DFT results

* Ba3SrSb2O9 (space group P-1), electrons: r2SCAN with spin–orbit coupling Seebeck coefficient at 300 K and a carrier concentration of 1e+18 cm⁻³ -387 μV K⁻¹, Seebeck coefficient at 300 K and a carrier concentration of 1e+19 cm⁻³ -199 μV K⁻¹, Seebeck coefficient at 300 K and a carrier concentration of 1e+20 cm⁻³ -65 μV K⁻¹